| compound | space group | case | theory | formation energy [eV per atom] |
|---|---|---|---|---|
| monoclinic ZrWO$_4$ | Pc | - | DFT (PBE) | -2.48 |
| monoclinic AgInPBr | P2/m | - | PET-OMAD-S (machine-learned potential) | -0.18 |
| Sb2Se2Te | - | sheet | DFT (PBEsol) | -0.20 |
| trigonal Al$_4$Se$_3$S | P3m1 | - | PBE+D3(BJ) | -0.71 |